First-principles data

TiCl3(a) → TiCl2(a) + Cl(a) on Si-terminated C54-TiSi2(111) with 13.2 atoms/nm² of predeposited Si, surface cell area 1.36 nm² | r2SCAN+rVV10//rev-vdW-DF2 (remark: the same calculation in rev-vdW-DF2 missed its lab check on clean surfaces' barriers; the surface itself rearranges; an adsorbed state may be short-lived; the search may have missed a lower arrangement of the layer) | reverse activation barrier from the separately adsorbed products 1.34 eV
the reaction SiH4* → SiH3* + H* on Mo(110) precovered with 8.0 O per nm², 1.12 nm² cell | rev-vdW-DF2 (remark: this method missed its lab check on clean surfaces' barriers; the layer rearranges into a higher form than its reference, and a lower one may exist; an adsorbed state may be short-lived; the top lies below the separated reactants or products) | reverse activation barrier from the separately adsorbed products -0.19 eV
elementary step CH4* → CH3* + H* on CH3-precovered Rh(111) (6.0 CH3/nm²), surface cell area 1.01 nm² | RPBE//rev-vdW-DF2 (remark: the search may have missed a lower arrangement of the layer) | reverse activation barrier from the separately adsorbed products 0.28 eV | energy of the transition state relative to the gas-phase reactant 1.10 eV | energy of the transition state less that on the clean surface, both relative to the gas 0.07 eV
reaction H2* → 2 H* on Ru(0001) precovered with 1.3 cymene per nm², 1.59 nm² cell, cymene: p-cymene | rev-vdW-DF2 (remark: this method missed its lab check on clean surfaces' barriers; the top lies below the separated reactants or products) | reverse activation barrier from the separately adsorbed products 0.79 eV | energy of the transition state relative to the gas-phase reactant -0.46 eV
reaction Ni(Me-amd)2* → Ni(Me-amd)* + Me-amd* on Al/Ni-terminated NiAl(110) precovered with 4.9 CN per nm², 1.64 nm² cell, Me-amd: N,N'-dimethylacetamidinate | RPBE//rev-vdW-DF2 (remark: the saddle has no imaginary mode on a rigid slab; the barrier may be too low, as DFT didn't follow the whole path) | reverse activation barrier from the separately adsorbed products 1.58 eV | energy of the transition state relative to the gas-phase reactant -0.13 eV
dissociation of adsorbed IrF into adsorbed Ir and F on Ir(211) with 11.0 preadsorbed O atoms per nm², surface cell area 1.09 nm² | RPBE//rev-vdW-DF2 (remark: the layer rearranges into a higher form than its reference, and a lower one may exist; an adsorbed state may be short-lived; the barrier may be too high, as the path starts above the reactants' lowest state; the search may have missed a lower arrangement of the layer) | reverse activation barrier from the separately adsorbed products 0.72 eV
reaction OH* → H* + O* on Si-terminated tetragonal MoSi2(112) precovered with 14.5 O per nm², surface cell area 1.24 nm² | RPBE//rev-vdW-DF2 (remark: the surface itself rearranges; the layer has a lower arrangement that the search missed; counts from the reactant's rearranged layer; the top may be too high, as its layer is in a higher form than the reactant's; may include a further rebuilding of the surface) | reverse activation barrier from the separately adsorbed products 1.70 eV
reaction Co(CH3NC(CH3)NCH2)* → Co* + CH3NC(CH3)NCH2* on Co/Si-terminated CoSi(100) precovered with 6.8 SiCl per nm², surface cell area 1.17 nm² | r2SCAN+rVV10//rev-vdW-DF2 (remark: the same calculation in rev-vdW-DF2 missed its lab check on clean surfaces' barriers; the layer rearranges into a higher form than its reference, and a lower one may exist; an adsorbed state may be short-lived; the layer has a lower arrangement that the search missed; the saddle has no imaginary mode on a rigid slab; the energy of spin polarization is rev-vdW-DF2's; the layer rearranges into a lower form than its reference; the slab's lower magnetic state isn't used) | reverse activation barrier from the separately adsorbed products 0.66 eV